Simulation summary

formula	system	theory	remark	result
N on O's site in amorphous InGaZnO4 of low density (5.24 g/cm³)	at an O site originally bonded to Ga at 1.87 Å, In at 2.11 Å, In at 2.15 Å	DFT-HSE06	a learned potential made the glass; not checked against measurements, and a related check on crystals missed; one site in one model	reaction energy for filling the oxygen vacancy with ½N$_{2}$ (charge state 0 → -1, Fermi level at the CBM, negative if favorable) -0.01 eV; reaction energy for filling the oxygen vacancy with ½N$_{2}$ (charge state +2 → -1, Fermi level at the CBM, negative if favorable) -0.68 eV
substitutional F on the O site in amorphous In-Ga-O (In:Ga = 2:1)	first shell of the O site before the defect is introduced: Ga at 1.84 Å, In at 2.11 and 2.20 Å	DFT-r2SCAN	a learned potential made the glass; not checked against measurements; one site in one model	reaction energy for filling the oxygen vacancy with ½F$_{2}$ (charge state 0 → +1, Fermi level at the CBM, negative if favorable) -5.15 eV; reaction energy for filling the oxygen vacancy with ½F$_{2}$ (charge state +2 → +1, Fermi level at the CBM, negative if favorable) -3.43 eV
substitutional N at the O site in a-InGaZnO with In:Ga:Zn = 1:3:2	on a threefold-coordinated O site with Ga neighbors at 1.87, 1.87 and 1.88 Å in the pristine host	DFT-r2SCAN	a learned potential made the glass; not checked against measurements, and a related check on crystals missed; one site in one model	reaction energy for filling the oxygen vacancy with ½N$_{2}$ (charge state 0 → -1, Fermi level at the CBM, negative if favorable) -0.89 eV; reaction energy for filling the oxygen vacancy with ½N$_{2}$ (charge state +2 → -1, Fermi level at the CBM, negative if favorable) -1.68 eV
substitutional N on the O site in amorphous In-Zn-O (In:Zn = 1:3)	O site, d(O–Zn) = 1.97, 1.99, 2.06 Å and d(O–In) = 2.22 Å in the defect-free cell	DFT-r2SCAN	a learned potential made the glass; not checked against measurements, and a related check on crystals missed; one site in one model	reaction energy for filling the oxygen vacancy with ½N$_{2}$ (charge state 0 → -1, Fermi level at the CBM, negative if favorable) 0.02 eV; reaction energy for filling the oxygen vacancy with ½N$_{2}$ (charge state +2 → -1, Fermi level at the CBM, negative if favorable) 0.85 eV
F on O's site in amorphous In-Zn oxide (In:Zn = 1:1)	at an O site originally bonded to In at 2.10 Å, In at 2.14 Å, In at 2.17 Å, In at 2.18 Å	HISS	a learned potential made the glass; not checked against measurements; one site in one model	reaction energy for filling the oxygen vacancy with ½F$_{2}$ (charge state 0 → +1, Fermi level at the CBM, negative if favorable) -4.68 eV; reaction energy for filling the oxygen vacancy with ½F$_{2}$ (charge state +2 → +1, Fermi level at the CBM, negative if favorable) -4.40 eV
substitutional F on the O site in amorphous Ga-Zn-O (Ga:Zn = 1:5)	on a threefold-coordinated O site with Ga (1.80, 1.82 Å) and Zn (1.96 Å) neighbors in the pristine host	DD-PBE0	a learned potential made the glass; not checked against measurements; one site in one model; a lower form of another sort isn't counted	reaction energy for filling the oxygen vacancy with ½F$_{2}$ (charge state 0 → +1, Fermi level at the CBM, negative if favorable) -2.90 eV; reaction energy for filling the oxygen vacancy with ½F$_{2}$ (charge state +2 → +1, Fermi level at the CBM, negative if favorable) -5.48 eV
substitutional F on the O site in amorphous In-Ga-O (In:Ga = 1:5)	on the site of a host O formerly bound to Ga (1.89 Å), Ga (1.93 Å), Ga (2.06 Å) and Ga (2.28 Å)	DFT-r2SCAN	a learned potential made the glass; not checked against measurements; one site in one model; includes a lasting rearrangement of the glass	reaction energy for filling the oxygen vacancy with ½F$_{2}$ (charge state 0 → +1, Fermi level at the CBM, negative if favorable) -5.16 eV; reaction energy for filling the oxygen vacancy with ½F$_{2}$ (charge state +2 → +1, Fermi level at the CBM, negative if favorable) -4.47 eV
Cl on O's site in amorphous Ga2O3	at an O site originally bonded to Ga at 1.79 Å, Ga at 1.86 Å, Ga at 1.98 Å	HSE06 (relaxed in HSE06)	a learned potential made the glass; not checked against measurements; one site in one model	reaction energy for filling the oxygen vacancy with ½Cl$_{2}$ (charge state 0 → +1, Fermi level at the CBM, negative if favorable) 0.18 eV; reaction energy for filling the oxygen vacancy with ½Cl$_{2}$ (charge state +2 → +1, Fermi level at the CBM, negative if favorable) -2.63 eV
substitutional N on the O site in amorphous Ga-Zn-O (Ga:Zn = 5:1)	on a threefold-coordinated O site with Ga neighbors at 1.81, 1.87 and 1.96 Å in the pristine host	HISS	a learned potential made the glass; not checked against measurements, and a related check on crystals missed; one site in one model	reaction energy for filling the oxygen vacancy with ½N$_{2}$ (charge state 0 → -1, Fermi level at the CBM, negative if favorable) -0.87 eV; reaction energy for filling the oxygen vacancy with ½N$_{2}$ (charge state +2 → -1, Fermi level at the CBM, negative if favorable) -3.38 eV
substitutional F on the O site in amorphous In-Ga-O (In:Ga = 1:2)	first shell of the O site before the defect is introduced: Ga at 1.83 Å, In at 2.06 and 2.15 Å	DFT-r2SCAN	a learned potential made the glass; not checked against measurements; one site in one model	reaction energy for filling the oxygen vacancy with ½F$_{2}$ (charge state 0 → +1, Fermi level at the CBM, negative if favorable) -3.89 eV; reaction energy for filling the oxygen vacancy with ½F$_{2}$ (charge state +2 → +1, Fermi level at the CBM, negative if favorable) -3.78 eV
substitutional N at the O site in a-InGaZnO with In:Ga:Zn = 3:1:2	fourfold O site in the pristine host, with Ga at 1.95 Å and In at 2.08, 2.19 and 2.27 Å	DD-PBE0	a learned potential made the glass; not checked against measurements, and a related check on crystals missed; one site in one model	reaction energy for filling the oxygen vacancy with ½N$_{2}$ (charge state 0 → -1, Fermi level at the CBM, negative if favorable) 0.53 eV; reaction energy for filling the oxygen vacancy with ½N$_{2}$ (charge state +2 → -1, Fermi level at the CBM, negative if favorable) -1.47 eV
N on O's site in amorphous In-Zn oxide (In:Zn = 5:1)	at an O site originally bonded to Zn at 1.86 Å, Zn at 1.98 Å, In at 2.04 Å	DD-PBE0	a learned potential made the glass; not checked against measurements, and a related check on crystals missed; one site in one model	reaction energy for filling the oxygen vacancy with ½N$_{2}$ (charge state 0 → -1, Fermi level at the CBM, negative if favorable) 2.47 eV; reaction energy for filling the oxygen vacancy with ½N$_{2}$ (charge state +2 → -1, Fermi level at the CBM, negative if favorable) 1.28 eV
N on O's site in amorphous In-Ga-Zn oxide (In:Ga:Zn = 1:1:4)	at an O site originally bonded to Zn at 1.99 Å, Zn at 2.03 Å, Zn at 2.04 Å, Zn at 2.09 Å	DD-PBE0	a learned potential made the glass; not checked against measurements, and a related check on crystals missed; one site in one model	reaction energy for filling the oxygen vacancy with ½N$_{2}$ (charge state 0 → -1, Fermi level at the CBM, negative if favorable) -0.67 eV; reaction energy for filling the oxygen vacancy with ½N$_{2}$ (charge state +2 → -1, Fermi level at the CBM, negative if favorable) -1.70 eV
N on O's site in amorphous In-Ga-Zn oxide (In:Ga:Zn = 3:2:1)	at an O site originally bonded to Ga at 1.89 Å, Zn at 1.94 Å, In at 2.18 Å, In at 2.49 Å	DFT-HSE06	a learned potential made the glass; not checked against measurements, and a related check on crystals missed; one site in one model	reaction energy for filling the oxygen vacancy with ½N$_{2}$ (charge state 0 → -1, Fermi level at the CBM, negative if favorable) -0.03 eV; reaction energy for filling the oxygen vacancy with ½N$_{2}$ (charge state +2 → -1, Fermi level at the CBM, negative if favorable) -0.08 eV
F on O's site in amorphous In-Ga-Zn oxide (In:Ga:Zn = 3:1:1)	at an O site originally bonded to In at 2.10 Å, In at 2.18 Å, In at 2.23 Å, In at 2.40 Å	DD-PBE0	a learned potential made the glass; not checked against measurements; one site in one model	reaction energy for filling the oxygen vacancy with ½F$_{2}$ (charge state 0 → +1, Fermi level at the CBM, negative if favorable) -4.30 eV; reaction energy for filling the oxygen vacancy with ½F$_{2}$ (charge state +2 → +1, Fermi level at the CBM, negative if favorable) -4.51 eV
substitutional F at the O site in a-InGaZnO with In:Ga:Zn = 2:1:3	on the site of a host O formerly bound to In (2.15 Å), In (2.18 Å), In (2.22 Å) and In (2.28 Å)	HISS	a learned potential made the glass; not checked against measurements; one site in one model	reaction energy for filling the oxygen vacancy with ½F$_{2}$ (charge state +2 → +1, Fermi level at the CBM, negative if favorable) -4.47 eV
nitrogen-on-oxygen substitutional defect in In$_{2}$O$_{3}$ (amorphous)	on the site of a host O formerly bound to In (2.12 Å), In (2.12 Å), In (2.18 Å) and In (2.25 Å)	DFT-r2SCAN	a learned potential made the glass; not checked against measurements, and a related check on crystals missed; one site in one model	reaction energy for filling the oxygen vacancy with ½N$_{2}$ (charge state 0 → -1, Fermi level at the CBM, negative if favorable) 0.55 eV; reaction energy for filling the oxygen vacancy with ½N$_{2}$ (charge state +2 → -1, Fermi level at the CBM, negative if favorable) 1.49 eV
substitutional F at the O site in a-InGaZnO with In:Ga:Zn = 1:3:6	first shell of the O site before the defect is introduced: Ga at 1.82 Å, Zn at 1.87 and 1.94 Å	HSE06 (relaxed in HSE06)	a learned potential made the glass; not checked against measurements; one site in one model	reaction energy for filling the oxygen vacancy with ½F$_{2}$ (charge state 0 → +1, Fermi level at the CBM, negative if favorable) -3.50 eV; reaction energy for filling the oxygen vacancy with ½F$_{2}$ (charge state +2 → +1, Fermi level at the CBM, negative if favorable) -4.77 eV
substitutional N on the O site in amorphous In-Zn-O (In:Zn = 1:5)	on the site of a host O formerly bound to Zn (1.94 Å), Zn (1.96 Å), Zn (1.96 Å) and Zn (2.03 Å)	HISS	a learned potential made the glass; not checked against measurements, and a related check on crystals missed; one site in one model	reaction energy for filling the oxygen vacancy with ½N$_{2}$ (charge state 0 → -1, Fermi level at the CBM, negative if favorable) -0.17 eV; reaction energy for filling the oxygen vacancy with ½N$_{2}$ (charge state +2 → -1, Fermi level at the CBM, negative if favorable) -1.14 eV
substitutional Cl on the O site in amorphous In-Ga-O (In:Ga = 1:1)	site-averaged	DFT-HSE06	a learned potential made the glass; not checked against measurements; the sites that gave a value needn't be typical	reaction energy for filling the oxygen vacancy with ½Cl$_{2}$ (charge state 0 → +1, Fermi level at the CBM, negative if favorable) -1.72 eV
F on O's site in amorphous Ga-Zn oxide (Ga:Zn = 2:1)	at an O site originally bonded to Ga at 1.85 Å, Ga at 1.90 Å, Ga at 1.90 Å	DFT-r2SCAN	a learned potential made the glass; not checked against measurements; one site in one model	reaction energy for filling the oxygen vacancy with ½F$_{2}$ (charge state 0 → +1, Fermi level at the CBM, negative if favorable) -3.64 eV; reaction energy for filling the oxygen vacancy with ½F$_{2}$ (charge state +2 → +1, Fermi level at the CBM, negative if favorable) -4.66 eV
substitutional N at the O site in a-InGaZnO with In:Ga:Zn = 4:1:1	fourfold O site in the pristine host, with Ga at 2.07 Å and In at 2.18, 2.19 and 2.20 Å	DD-PBE0	a learned potential made the glass; not checked against measurements, and a related check on crystals missed; one site in one model	reaction energy for filling the oxygen vacancy with ½N$_{2}$ (charge state +2 → -1, Fermi level at the CBM, negative if favorable) 1.06 eV
substitutional N at the O site in a-InGaZnO with In:Ga:Zn = 5:1:6	on the site of a host O formerly bound to Zn (1.91 Å), Zn (1.93 Å), Zn (1.94 Å) and Zn (1.98 Å)	DFT-HSE06	a learned potential made the glass; not checked against measurements, and a related check on crystals missed; one site in one model	reaction energy for filling the oxygen vacancy with ½N$_{2}$ (charge state 0 → -1, Fermi level at the CBM, negative if favorable) 0.84 eV; reaction energy for filling the oxygen vacancy with ½N$_{2}$ (charge state +2 → -1, Fermi level at the CBM, negative if favorable) 0.66 eV
substitutional F at the O site in a-InGaZnO with In:Ga:Zn = 1:1:2	first coordination shell of the O site before defect formation: Zn 1.98 Å, In 2.11 Å, Zn 2.13 Å, In 2.21 Å	HSE06 (relaxed in HSE06)	a learned potential made the glass; not checked against measurements; one site in one model	reaction energy for filling the oxygen vacancy with ½F$_{2}$ (charge state +2 → +1, Fermi level at the CBM, negative if favorable) -4.99 eV